Ga5N2P2As (space group Imm2) (+2% [010] uniaxial strain) was studied in GW (G₀W₀@r²SCAN), where its calculated minimum direct band gap equals 1.437 eV. ordered K0.5Na0.5Sr0.5Ca0.5I3 (space group R3) was studied in HSE06 hybrid DFT, where its calculated minimum direct band gap equals 4.956 eV. Within DD-r²SCANH, K3NbO4 (space group I-42m) is found to have a calculated minimum direct band gap of 7.268 eV. Within r²SCAN+rVV10, Sn2AlTaO6 (space group R-3) is found to have a calculated minimum direct band gap of 2.733 eV. Within HSE06 hybrid DFT, CdZn5STe3Se2 (space group Pm) is found to have a calculated minimum direct band gap of 1.652 eV. Within DFT-LDA, K2CdSnI6 (space group R3) (-1% biaxial strain in the (0001) plane) is found to have a calculated minimum direct band gap of 1.569 eV. Mg2Sc3AlO8 (space group R-3m) was studied in r2SCAN meta-GGA, where its calculated minimum direct band gap equals 4.781 eV. Within HSE06 hybrid DFT, Y3Sc2GaN6 (space group Pmm2) (constrained to the Y3Sc2InN6 lattice) is found to have a calculated minimum direct band gap of 1.419 eV. Within DD-r²SCANH, monoclinic disilver carbonate is found to have a calculated minimum direct band gap of 3.303 eV. C4H4AlI3N2 (space group P-1) (on the lattice of C4H4GaI3N2) was studied in HSE06+D3(BJ), where its calculated minimum direct band gap equals 3.196 eV. CsAlAsH (space group P3m1) ((0001)-plane biaxial strain: +2.4%, cell clamped out of plane) was studied in HSE06 hybrid DFT, where its calculated minimum direct band gap equals 2.360 eV, its orientationally averaged effective hole mass (harmonic average) equals 1.074 m₀, its energy difference ΔE with respect to the unstrained lattice equals 8.802 meV/atom and its mean in-plane stress (negative in compression) equals 2.245 GPa. In experiments on unstrained Se0.5Te0.5 (alloy, P3121), the optical gap is 0.75 eV (approximate, nominal composition, optical absorption). TeSe (space group P1) (+1% [100] uniaxial strain, lateral dimensions fixed) was studied in MN15-L, where its calculated minimum direct band gap equals 1.412 eV.